First-principles data

r2SCAN run on P42/mnm SnO2 containing 5.7×10²⁰ Se atoms/cm³ in place of 1.04% of the O atoms, periodic array of neutral dopants, at the undoped r2SCAN lattice, site symmetry m (remark: not checked against measurements; another form is close in energy, and other methods may prefer it) finished: average first-shell distance around selenium = 2.411 Å, minimum nearest-neighbour distance of Se = 2.376 Å, length of the longest bond between selenium and its nearest neighbours = 2.428 Å, Se off-center displacement = 0.59 Å, average bond length of the replaced host atom before doping = 2.064 Å, average relative lattice constant change expected on relaxing the supercell = 0.327 %